Calculations on v_{Se} (q = 0) (site 3 of 7) in TiZr₃SSe₇ [P3m1] (36-atom cell, chemical potentials of the pure elements) with PBE+D3(BJ) yield an energy of formation of 3.11 eV.

Calculations on the scandium vanadium tantalum oxide ScVTa₂O₈ [Imm2] with SCAN (remark: doubtful: it includes the strain energy of another functional's geometry) yield a formation enthalpy of -3.20 eV/atom.

Calculations on the (100) surface of cadmium mercury telluride Cd₂HgTe₃ [I4̄m2] (4.7 Å thick) with DFT (PBE) yield an average distance from each atom to its closest neighbor of 2.789 Å, a height difference between the highest and lowest nuclei in the film of 2.939 Å and a separation of the closest pair of atoms of 2.785 Å.

Calculations on v_{Hf} (q = 0) (site 2 of 3) in ScHf₃Al₁₂ intermetallic [P4mm] (periodic cell with 32 atoms) with DFT (PBE) yield a mean outward relaxation of the nearest neighbours around the defect of -0.030 Å and a maximum displacement of a host atom from its unrelaxed position of 0.159 Å.

Calculations on Sn_{Sb} (site 2 of 2) in Al₄AsPSb₂ [Pm] (sublattice concentration 1/8) with DFT (PBE) yield a unit cell dimension a of 5.961 Å, a lattice parameter b of 4.121 Å, a c-axis lattice parameter of 8.425 Å, an average bond length at the dopant site (4 nearest neighbors) of 2.652 Å and a volumetric strain based on volume per atom of -0.076 %.

Calculations on the (010) surface of monoclinic Cu₂GeS₃ (11.1 Å thick) with PW91 yield a VBM depth below vacuum of 5.13 eV.

With DFT (PBEsol), we obtain for Ge2SnSiO8 [P1] a me* of 0.58 m0.

Calculations on Cl_{C} in Nb₂WCN₂ [P3m1] (sublattice concentration 1/4) with DFT (PBEsol) yield a mean density of states in a window of roughly ±0.4 eV centred on EF of 0.231 states/eV per atom.